Calculated properties

Task: estimate the r2SCAN meta-GGA result for silver chromium diselenide (AgCrSe₂) in R3̄m.
Answer: E_hull 11 meV atom⁻¹, atomisation energy per atom 3.42 eV atom⁻¹ and theoretical density 5.78 g/cc